{"formula": "CoCu2Al4", "sg": "C2/m", "case": "(100) facet, film 12.5 angstroms in thickness", "xc": "HISS", "calculated energy gap [eV]": 0.00}